Simulation summary

Q: What does DFT (r2SCAN) give for a Zr<sub>Ta</sub> center in TaSi<sub>2</sub> in P3<sub>1</sub>12 (substitution level 1/9)?
A: The substitution energy is -0.17 eV.

Task: estimate the DFT (PBE) result for the (11-20) surface of AuCuSn2 in P-3m1 (8.6 Å film).
Answer: surface energy γ 0.67 J/m²

Q: What does DFT (r2SCAN) give for Si<sub>2</sub>Ge<sub>5</sub>C in P-42m?
A: The density of states N(E) averaged over approximately E<sub>F</sub> ± 0.4 eV is 0.068 states/eV per atom, the Hill-averaged shear modulus G<sub>H</sub> is 66.70 GPa, the polycrystalline Young's modulus (Hill) is 161.7 GPa, the ΔE<sub>mix</sub> vs. P-43m Si<sub>3</sub>Ge<sub>5</sub> and P-43m Ge<sub>5</sub>C<sub>3</sub> is 103.1 meV per atom, the isotropic Poisson ratio (VRH) is 0.212 and the theoretical Vickers hardness (H<sub>v</sub>, empirical model) is 10.07 GPa.

Q: What does rVV10 give for Bi substituting for Se in PdSe2 in Pa-3 (1 in 16)?
A: The substitution energy is -0.14 eV.

Task: estimate the DFT (r2SCAN) result for the (0001) surface plane of α-quartz SiO<sub>2</sub> in P3<sub>2</sub>21 (thickness t = 7.3 Å).
Answer: electron affinity χ 4.63 eV
Experimentally, SiO2 (amorphous) has an electron affinity of 0.9 eV (300 K, approximate).

Q: What does PET-OMat-S+D3(BJ) (machine-learned potential) give for ScInN2 in C2/m?
A: The Hill-averaged shear modulus G<sub>H</sub> is 113.1 GPa and the polycrystalline Young's modulus (Hill) is 281.5 GPa.

Q: What does DFT (PBE) give for ZrHf<sub>2</sub>Nb<sub>2</sub>N<sub>5</sub> in Imm2?
A: The density of states N(E) averaged over approximately E<sub>F</sub> ± 0.4 eV is 0.389 states/eV per atom.

Task: estimate the DFT (PBEsol) result for ZrTaNb<sub>2</sub>N<sub>4</sub> in P3m1.
Answer: lowest q = 0 optical phonon frequency ν<sub>opt</sub> (minus sign if imaginary) 100.7 cm-1

Q: What does DFT (PBEsol) give for a neutral Sn-on-Ge antisite (site 3 of 5) in Sn4Ge5Si5 in P1 (28-atom cell)?
A: The mean outward NN displacement Δr around the defect is 0.121 Å and the largest displacement magnitude among host-lattice atoms is 0.157 Å.

Task: estimate the hybrid DFT (HSE06) result for the (100) surface plane of Li<sub>2</sub>ScInO<sub>4</sub> in I-4m2 (thickness t = 10.6 Å).
Answer: VBM depth below vacuum 6.07 eV

Q: What does PBE+D3(BJ) give for an atomically thin sheet of Bi<sub>2</sub>Te<sub>2</sub>S in R-3m (2L)?
A: The VBM depth below vacuum is 5.08 eV.

Q: What does DFT (r2SCAN) give for Pt<sub>9</sub>Ga<sub>2</sub>Sn in P-3m1 (remark: doubtful: it includes the strain energy of another functional's geometry)?
A: The ΔH<sub>f</sub> is -0.44 eV per atom.

Q: What does PET-OMat-S (machine-learned potential) give for IrNi<sub>2</sub>Au in Pmmm?
A: The compression modulus is 192 GPa.

Task: estimate the PET-MAD-S 1.6 (machine-learned potential) result for the (100) surface of HfTi2 in C2/m (7.3 Å film).
Answer: surface energy γ 1.95 J/m²

Q: What does DFT (PBE) give for Al<sub>7</sub>P<sub>3</sub>As<sub>4</sub> in C2?
A: The lattice parameter a is 12.59 Å, the cell length b is 5.634 Å and the c lattice constant is 8.907 Å.

Q: What does hybrid DFT (HSE06) give for SnGeSi4O12 in C2?
A: The theoretical E<sub>g</sub> is 5.61 eV.

Q: What does DFT (LDA) give for an atomically thin sheet of PbBrI in P3m1 (2L)?
A: The theoretical E<sub>g</sub> is 2.30 eV.

Q: What does DFT (PBE) give for CuPt-ordered InGaSb<sub>2</sub>?
A: The lattice parameter a is 4.533 Å, the c lattice constant is 22.25 Å, the density is 5.385 g/cm3, the average distance from each atom to its closest neighbor is 2.734 Å and the shortest interatomic distance is 2.688 Å.

Task: estimate the DFT (PBE) result for an atomically thin sheet of CdI2-type FeBr<sub>2</sub> (4L).
Answer: net magnetization 1.33 Bohr magnetons per atom

Q: What does DFT (PBEsol) give for the (11-20) surface plane of Sc<sub>2</sub>CS in P3m1 (thickness t = 5.6 Å)?
A: The surface energy γ is 0.96 J/m².

Q: What does DFT (PBEsol) give for the (100) surface plane of Cu<sub>2</sub>CdTiS<sub>4</sub> in I-42m (thickness t = 10.9 Å)?
A: The average distance from each atom to its closest neighbor is 2.251 Å, the slab thickness d between the centres of the outermost atoms is 11.04 Å and the shortest interatomic distance is 2.145 Å.

Q: What does hybrid DFT (HSE06) give for an atomically thin sheet of CoIrCl<sub>6</sub> in C2 (1-layer-thick film)?
A: The VBM depth below vacuum is 7.43 eV.

Q: What does PET-OMat-S (machine-learned potential) give for a V<sub>In</sub><sup>0</sup> center in In<sub>2</sub>GaAlAs<sub>4</sub> in P-42m (32-atom cell, chemical potentials of the pure elements)?
A: The defect formation enthalpy ΔH<sub>f</sub> is 2.98 eV.

Q: What does DFT (LDA) give for the (11-20) surface plane of AuAlTe<sub>2</sub> in P3m1 (thickness t = 4.4 Å) (remark: doubtful: it includes the strain energy of another functional's geometry)?
A: The surface energy γ is 0.16 J/m².

Q: What does optB88-vdW give for the (010) surface plane of Ca<sub>2</sub>SnGe in Amm2 (thickness t = 4.7 Å) (remark: doubtful: it includes the strain energy of another functional's geometry)?
A: The surface energy γ is 1.06 J/m².

Q: What does DFT (r2SCAN) give for a Se<sub>Sb</sub> center in Na<sub>2</sub>Mg<sub>2</sub>SbAs in Pmma (substitution level 1/4) (remark: doubtful: it includes the strain energy of another functional's geometry)?
A: The substitution energy is -0.22 eV.

Task: estimate the DFT (PBEsol) result for Na<sub>3</sub>Sb in Cmcm ((11-20) biaxial strain, ε<sub>∥</sub> = -1.2%).
Answer: theoretical widest DOS gap near the Fermi level E<sub>F</sub> 0.465 eV and theoretical energy gap between occupied and unoccupied states 0.465 eV
In experiments on Na3Sb (hexagonal, P63/mmc), the band gap is 1.1 eV (n-type photocathode).

Q: What does DFT (PBEsol) give for the (11-20) surface plane of HfTiN<sub>2</sub> in P-6m2 (thickness t = 6.1 Å)?
A: The density of states N(E) averaged over approximately E<sub>F</sub> ± 0.2 eV is 0.662 states/eV per atom.

Q: What does PET-OMat-S+D3(BJ) (machine-learned potential) give for an I(S) center in orthorhombic Mg4SSeTe2 in Amm2, orthorhombic (1 in 4)?
A: The substitution energy is 1.41 eV.

Task: estimate the revPBE result for the (010) surface of ZrNb2 in Fmmm (19.7 Å film).
Answer: work function Φ 3.70 eV

Task: estimate the DFT (r2SCAN) result for the (010) surface plane of SnS in Pnma (thickness t = 8.0 Å).
Answer: VBM depth below vacuum 5.28 eV
In experiments on SnS (Pnma), the ionisation energy is 4.71 eV (single crystal, 300 K, XPS).

Q: What does r2SCAN+rVV10 give for the (110) surface plane of NiRu in P4/mmm (thickness t = 7.2 Å)?
A: The density of states N(E) averaged over approximately E<sub>F</sub> ± 0.2 eV is 1.604 states/eV per atom.